trigonal GeSi5C6 (P3m1), neutral C-on-Ge antisite, 48-atom supercell, referenced to the pure elements; PET-OMAD-S (machine-learned potential); formation energy 2.05 eV
rhombohedral LaI3 (R-3), ultrathin sheet, 2-layer slab; r2SCAN+D3(BJ); conduction band minimum below the vacuum level 3.58 eV
Mg3ZnS4 (Cmmm), neutral Zn vacancy, 32-atom cell; DFT (PBE) (remark: doubtful); net μ_spin per cell 0.386 μB; maximum local spin moment 0.046 μB
orthorhombic HfZr3Al12 (Amm2); r2SCAN meta-GGA (remark: doubtful); electronic density of states near the Fermi level (within about 0.4 eV) 0.233 states/eV per atom